Computed values

CuFeIrS4 in Imma | r²SCAN | formation energy: -0.5 eV atom⁻¹
Fe3Ga2Ge4 in Cmcm, no spin | r²SCAN | formation energy: 0.2 eV atom⁻¹